DFT results

Task: estimate the PW91 result for Ca3SbN [Pm-3m] (+1% uniaxial strain along [110]).
Answer: strain energy per atom 0.739 meV per atom and axial stress under uniaxial loading (tensile positive) 1.135 GPa

Task: estimate the r²SCAN result for Al2AsSb [P4/mmm].
Answer: cell volume per atom 21 Å^3/atom

Q: What does vdW-DF-cx give for SbB₃N₄ [Pm, #6]?
A: The density of states N(E) averaged over approximately E_F ± 0.2 eV is 0.185 states/eV per atom.

Q: What does PBE give for CdHgSeTe [R3m, #160]?
A: The lattice constant a is 4.550 Å, the cell parameter along the c axis is 22.26 Å, the density is 6.487 g/cm3 and the mean NN distance is 2.748 Å.

Task: estimate the PBE result for the Nb-Ru-Al compound Nb₃Ru₈Al [R3m, #160].
Answer: density of states N(E) averaged over approximately E_F ± 0.4 eV 1.108 states/eV per atom

Task: estimate the PBEsol result for antifluorite Mg₂Ge.
Answer: density 3.131 g/cm3, mean NN distance 2.754 Å, lattice constant a 6.360 Å and mean distance between the germanium site and the 8 closest atoms 2.754 Å
Experimentally, it has a density of 3.09 g/cm³ (298 K) and a = 6.38 Å (antifluorite, 298 K).

Task: estimate the PET-OMat-S (machine-learned potential) result for the Pd-Au-Ag-In compound Pd₄Au₃Ag₂In₃ [P3̄m1, #164] (remark: without LO-TO splitting).
Answer: top zone-centre optical mode 153 cm-1

Task: estimate the PBE result for Ga5Al3N8 [Cm] (Cm order with 50% unlike pairs).
Answer: cell volume per atom 11 Å^3/atom